crystal; space group; system; functional; computed energy gap [eV]; measured
Mo8CrW; P-1; -; HSEsol; 0.00; -
Ca2RbKAsSb; P4mm; -; GGA-PBEsol; 1.43; -
Mg2GeSe4; Fd-3m; 4.5 GPa; WC; 0.00; Mg2GeSe4 (orthorhombic, Pnma) at ambient pressure: band gap 2.02 eV (single crystal)
GeSi5; Imm2; +3% [001] uniaxial strain, lateral dimensions fixed; HSE; 1.00; -